Calculated properties

formula & symmetry & case & functional & remark & result \\
\hline
Ga$_{5}$In$_{2}$Sb$_{7}$ & #1 & substitutional aluminum impurity at the indium site, 1 in 4 & PBE0 & - & calculated widest gap near the Fermi level 1.498 eV; calculated gap between filled and empty levels 1.498 eV \\
Ni$_{5}$Cr & #189 & substitutional manganese impurity at the nickel site (next to 3 Cr and 9 Ni), 1 in 30 & r2SCAN+rVV10 & - & density of states within about 0.4 eV of the Fermi level 1.171 states/eV per atom; spin polarisation near the Fermi level -16.00 %; net spin moment of the cell 36.85 μB; largest spin moment on one atom 3.556 μB \\
Ba2CuZn & Amm2 & - & DFT (LDA) & - & density of states within about 0.2 eV of the Fermi level 0.741 states/eV per atom; mean Fermi velocity 3.871 10⁵ m/s \\
CaIrO3-type manganese metagermanate & - & neutral germanium monovacancy, 30-atom cell & TPSS & not the ground state & net spin moment of the cell 26 μB; largest spin moment on one atom 4.449 μB \\
NiPtBa$_{2}$(11$\bar{2}$0) & #160 & 6.5 Å film & DFT-PBEsol & - & work function 2.5 eV \\
Cd$_{3}$Ce & #139 & - & DFT-PBEsol & - & lattice constant a 5.060 Å; lattice constant c 7.154 Å; density 8.654 g/cm³; mean distance to the nearest neighbour 3.098 Å; mean distance from Ce to its 8 nearest neighbours 3.099 Å \\
Al$_{2}$CrHf$_{3}$C$_{2}$ & #156 & neutral interstitial nitrogen atom, 32-atom cell & r2SCAN+rVV10 & - & density of states within about 0.4 eV of the Fermi level 0.351 states/eV per atom; spin polarisation near the Fermi level 10.04 %; net spin moment of the cell 7.035 μB; largest spin moment on one atom 2.005 μB \\
Hg$_{2}$MgSeTe$_{2}$(010) & #8 & 4.5 Å film & DFT-HSE06 & - & calculated smallest direct gap 2.473 eV \\
Zr6MnSn2 & P-62m & - & DFT (LDA) & - & density of states within about 0.4 eV of the Fermi level 1.040 states/eV per atom \\
ordered MoVS$_{2.5}$Se$_{1.5}$ & #6 & - & r2SCAN+rVV10 & - & density of states within about 0.4 eV of the Fermi level 0.496 states/eV per atom \\
Sc11Ti2Cu13O26 & P-1 & close pair & r2SCAN0 & - & calculated gap between filled and empty levels 3.549 eV; net spin moment of the cell 2 μB; largest spin moment on one atom 0.786 μB \\
NiSn & - & (11-20) film, about 14 Å thick & DFT (LDA) & - & density of states within about 0.2 eV of the Fermi level 0.561 states/eV per atom \\